DFT results

- La2MnTiO6 (Fm-3m, no. 225): PBE (remark: doubtful: it includes the strain energy of another functional's geometry) formation energy -2.89 eV atom⁻¹
- AlCu (Pm-3m): PBEsol formation energy -0.16 eV atom⁻¹ [experiment: AlCu (η2, C2/m): formation enthalpy -39.9 kJ/mol]
- YAl3N4 (Pmmm): PET-MAD-S 1.6 (machine-learned potential) formation energy -1.33 eV atom⁻¹
- Mo2NiP (C2/m): PBE net magnetic moment μ 0.00 Bohr magnetons per atom
- Ti2NbTaSi4 (Pmmm): WC N(E) within ~0.2 eV of EF 0.536 states/eV per atom
- SiS2-type beryllium dibromide, +1.5% strain applied along the [001] axis: HSE06@PBE calculated smallest direct gap 6.593 eV
- PbMg2SeTe2 (Imm2, no. 44), -1% strain applied along the [010] axis: r2SCAN lattice parameter a 4.498 angstrom, lattice constant b 4.669 angstrom, c-axis lattice parameter 20.16 angstrom, density 4.627 g/cc, average nearest-neighbor distance 2.760 angstrom, shortest Te–neighbor distance in the first coordination shell 2.779 angstrom
- Na2InCrO4 (C2/m, no. 12): PBE formation energy -1.74 eV atom⁻¹
- Sb3As5O12 (P1, no. 1): SevenNet-0+D3(BJ) (machine-learned potential) formation energy -1.29 eV atom⁻¹
- LuAgZnP2 (P3m1), +2% uniaxial strain along [0001]: HSE06@PBE calculated smallest direct gap 1.471 eV
- In4SSe5, atomically thin sheet: PBE (remark: doubtful) me* 0.26 m0
- WMoTe4, atomically thin sheet: PBE electron affinity (EA) 3.73 eV